Computed values

1. CdAl₄O₇ (C2/c, no. 15), CB electrons: HSE06 + spin-orbit coupling S (600 K, doping 1e+18 cm⁻³) -472 μV/K, S (600 K, doping 1e+19 cm⁻³) -277 μV/K, S (600 K, doping 1e+20 cm⁻³) -109 μV/K
2. LaAuO₃ (Pbcm, no. 57), p-type carriers: r2SCAN + spin-orbit coupling S (600 K, doping 1e+18 cm⁻³) 769 μV/K, S (600 K, doping 1e+19 cm⁻³) 571 μV/K, S (600 K, doping 1e+20 cm⁻³) 372 μV/K, S (600 K, doping 1e+21 cm⁻³) 173 μV/K
3. CuCo₄GaS₈ (F4̄3m, no. 216), CB electrons: r2SCAN + spin-orbit coupling (remark: The undoped crystal's own electrons and holes change the coefficient by 10 μV/K or more up to 10¹⁸ per cm³ at 600 K and up to 10¹⁹ at 900 K, and the second set's often at heavier doping and lower temperature too. Those values hang on the gap, and on giving electrons and holes the same relaxation time. r2SCAN usually makes a gap too narrow. HSE06 gives these bands a gap of 1.56 eV) S (600 K, doping 1e+18 cm⁻³) -731 μV/K, S (600 K, doping 1e+19 cm⁻³) -560 μV/K, S (600 K, doping 1e+20 cm⁻³) -363 μV/K, S (600 K, doping 1e+21 cm⁻³) -173 μV/K
4. PO2F (P212121), holes: r2SCAN + spin-orbit coupling (remark: The holes are so heavy that they may hop rather than move in bands, which the calculation assumes) S (600 K, doping 1e+18 cm⁻³) 844 μV/K, S (600 K, doping 1e+19 cm⁻³) 646 μV/K, S (600 K, doping 1e+20 cm⁻³) 448 μV/K, S (600 K, doping 1e+21 cm⁻³) 251 μV/K
5. SrBiF₅ (C2/c, no. 15), CB electrons: HSE06 + spin-orbit coupling S (600 K, doping 1e+18 cm⁻³) -759 μV/K, S (600 K, doping 1e+19 cm⁻³) -561 μV/K, S (600 K, doping 1e+20 cm⁻³) -362 μV/K, S (600 K, doping 1e+21 cm⁻³) -166 μV/K
6. SrYCuTe₂Se (Cmcm, no. 63), p-type carriers: r2SCAN + spin-orbit coupling (remark: The undoped crystal's own electrons and holes change the coefficient by 10 μV/K or more up to 10¹⁸ per cm³ at 900 K, and the second set's often at heavier doping and lower temperature too. Those values hang on the gap, and on giving electrons and holes the same relaxation time. r2SCAN usually makes a gap too narrow. HSE06 gives these bands a gap of 1.10 eV) S (600 K, doping 1e+18 cm⁻³) 538 μV/K, S (600 K, doping 1e+19 cm⁻³) 345 μV/K, S (600 K, doping 1e+20 cm⁻³) 176 μV/K, S (600 K, doping 1e+21 cm⁻³) 59 μV/K
7. Te₂O₃F₂ (P1̄, no. 2), p-type carriers: r2SCAN + spin-orbit coupling S (600 K, doping 1e+18 cm⁻³) 761 μV/K, S (600 K, doping 1e+19 cm⁻³) 563 μV/K, S (600 K, doping 1e+20 cm⁻³) 365 μV/K, S (600 K, doping 1e+21 cm⁻³) 170 μV/K
8. Sr2ScAlSe5 (Cmc21), holes: r2SCAN + spin-orbit coupling S (600 K, doping 1e+18 cm⁻³) 608 μV/K, S (600 K, doping 1e+19 cm⁻³) 411 μV/K, S (600 K, doping 1e+20 cm⁻³) 225 μV/K, S (600 K, doping 1e+21 cm⁻³) 79 μV/K
9. Ga3AsTeSe2 (Cm), holes: HSE06 + spin-orbit coupling S (600 K, doping 1e+18 cm⁻³) 543 μV/K, S (600 K, doping 1e+19 cm⁻³) 348 μV/K, S (600 K, doping 1e+20 cm⁻³) 170 μV/K, S (600 K, doping 1e+21 cm⁻³) 49 μV/K
10. InGeTe₃ (P3̄1m, no. 162), p-type carriers: HSE06 + spin-orbit coupling S (600 K, doping 1e+18 cm⁻³) 515 μV/K, S (600 K, doping 1e+19 cm⁻³) 326 μV/K, S (600 K, doping 1e+20 cm⁻³) 189 μV/K, S (600 K, doping 1e+21 cm⁻³) 96 μV/K
11. RuSi₄P₄ (P1, no. 1), p-type carriers: HSE06 + spin-orbit coupling S (600 K, doping 1e+18 cm⁻³) 705 μV/K, S (600 K, doping 1e+19 cm⁻³) 507 μV/K, S (600 K, doping 1e+20 cm⁻³) 311 μV/K, S (600 K, doping 1e+21 cm⁻³) 132 μV/K
12. magnesium fluorotitanate (R3̄, no. 148), CB electrons: r2SCAN + spin-orbit coupling (remark: The electrons are so heavy that they may hop rather than move in bands, which the calculation assumes) S (600 K, doping 1e+18 cm⁻³) -930 μV/K, S (600 K, doping 1e+19 cm⁻³) -731 μV/K, S (600 K, doping 1e+20 cm⁻³) -533 μV/K, S (600 K, doping 1e+21 cm⁻³) -333 μV/K